Simulation summary

HfSnGe2O8 in C222, #21 by PBE -> theoretical density 6.258 g/cc, average nearest-neighbor distance ⟨dNN⟩ 1.947 Å, cell length a 5.499 Å, lattice parameter b 10.01 Å, c 5.500 Å, avg. distance from Sn to its 6 NNs 2.073 Å
ordered InSe0.5S0.5 in R3m, #160, freestanding sheet, 2 layers by HSE06@PBE (remark: doubtful) -> CBM depth below vacuum 4.65 eV